Simulation summary

According to HSE06 hybrid DFT, C on N's site next to a vacancy of B in BN (space group F-43m) (charge -1, spin 1/2, about Cs symmetry, nucleus: N with 3 B at 1.48 to 1.50 Å, 2.76 Å from the atom with the most spin) has a ¹⁴N A-tensor eigenvalue of smallest magnitude of -9.55 MHz, a principal component of A(¹⁴N) with the second-largest magnitude of -10.1 MHz, a ¹⁴N hyperfine A-tensor eigenvalue with the largest absolute value of -18.4 MHz and a core-polarization correction to the ¹⁴N Fermi-contact hyperfine coupling of 2.42 MHz.

At the HSE06 hybrid DFT level, a nearest-neighbor v_Al–Zn_Al pair in wurtzite AlN (space group #186) (charge 0, spin 1, about Cs symmetry, nucleus: N with 3 Al at 1.89 Å, with the most spin) (remark: the ground state is unsure; may be spin-contaminated) shows a ¹⁴N A-tensor eigenvalue of smallest magnitude of -5.80 MHz, a principal component of A(¹⁴N) with the second-largest magnitude of -6.02 MHz, a ¹⁴N hyperfine A-tensor eigenvalue with the largest absolute value of 51.1 MHz and a core-polarization correction to the ¹⁴N Fermi-contact hyperfine coupling of -18.9 MHz.

At the HSE06 hybrid DFT level, a nearest-neighbor N_i–Sc_Ga pair in wurtzite GaN (space group #186) (charge 0, spin 1/2, about C1 symmetry, nucleus: N with 1 N at 1.34 Å, 2 Ga at 1.92 to 1.95 Å and 1 Sc at 2.16 Å, part of the defect, 1.34 Å from the atom with the most spin) shows a ¹⁴N A-tensor eigenvalue of smallest magnitude of -7.35 MHz, a principal component of A(¹⁴N) with the second-largest magnitude of -7.97 MHz, a ¹⁴N hyperfine A-tensor eigenvalue with the largest absolute value of 30.1 MHz and a core-polarization correction to the ¹⁴N Fermi-contact hyperfine coupling of -11.9 MHz.

According to HSE06 hybrid DFT, N on O's site next to interstitial Cu in α-Al2O3 (space group R-3c) (charge +3, spin 3/2, about C1 symmetry, nucleus: N with 1 Cu at 1.93 Å and 4 Al at 1.96 to 2.27 Å, part of the defect and with the most spin) has a ¹⁴N A-tensor eigenvalue of smallest magnitude of -8.69 MHz, a principal component of A(¹⁴N) with the second-largest magnitude of 10.2 MHz, a ¹⁴N hyperfine A-tensor eigenvalue with the largest absolute value of 28.5 MHz and a core-polarization correction to the ¹⁴N Fermi-contact hyperfine coupling of -18.1 MHz.